Computed values

crystal  method  remark  RI at 1550 nm
non-crystalline Te56Ge26Se12Sb6  r2SCAN with HSE06's shift  a learned potential made the glass  4.233
non-crystalline Te39Se34Ge27  r2SCAN with HSE06's shift  a learned potential made the glass  3.240